First-principles data

orthorhombic Ti₂RuPt₅ (No. 55), neutral titanium vacancy (V_Ti), periodic cell with 32 atoms | HSE06 | density of electronic states g(E) within roughly 0.4 eV on either side of the Fermi level 0.458 states/eV per atom
cubic Cr₂Ir (No. 227) | vdW-DF-cx+U | density of electronic states g(E) within roughly 0.4 eV on either side of the Fermi level 0.677 states/eV per atom
K2AuBr5 (I4mm) | MS1 | m_h* (harmonic average over directions) 0.467 m₀
stannite Cu2ZnSiTe4 (I-42m), Pt substituting for Si, 1 in 4 | HSE06 | computed max. energy gap near E_F 0.257 eV | computed HOMO-LUMO gap 0.000 eV [experimental value: undoped Cu2ZnSiTe4 (stannite, I-42m): band gap = 1.47 eV (300 K, direct)]
Ta4In (I4/m), (001) surface, 5.2 Å film | r²SCAN+SOC | surface energy per unit area 2.5 J m-2
monoclinic Pd₂Au₆Al (No. 12) | HSE06 | computed band gap E_g 0.0 eV
K2VCl3F (Immm), (010) surface, 9.8 Å film | HSE06 (remark: not the ground state) | ionization potential (IP) 4.4 eV
monoclinic CrPt₂Al₄ (No. 12), silicon replacing aluminum (Si_Al) (11-fold site), 1-in-24 replacement | HSE12 (remark: doubtful) | net μ_spin per cell 0.084 μ_B